With r2SCAN+rVV10, we obtain for CuNbO3 (R3c, No. 161) a total magnetic moment per atom of 0.00 μ_B/atom.
Calculations on LuTi2O5Cl (Cm, No. 8) with r²SCAN yield a formation energy of -3.33 eV per atom.
With r²SCAN, we obtain for LaAl4 (I4/mmm, No. 139) an atomic volume of 21.2 Å^3/atom.
Calculations on LaHfNS2 (Pnma, No. 62) with r²SCAN yield a ρ of 6.68 g/cc, a ΔE vs. competing phases of 248 meV per atom and a cohesive energy Ec of 6.21 eV per atom.
Calculations on ordered In0.5Al0.5O (P213, No. 198) with r²SCAN yield a conduction-band effective mass of 0.80 mₑ.
Calculations on C54 TiGe2 (Fddd) with r2SCAN, from the optical spectrum yield a Drude plasma frequency of 5.03 eV.
With DD-r2SCANH with spin-orbit coupling, we obtain for thallium(I) selenite (Cm, No. 8) a computed bandgap of 4.40 eV.
With Boltzmann equation in r2SCAN, we obtain for Rb2GeS3 (C2/m, No. 12) (temperature: 300) a lattice thermal conductivity (κxx + κyy + κzz)/3 at 300 K (r2SCAN, BTE) of 0.53 W/(m K).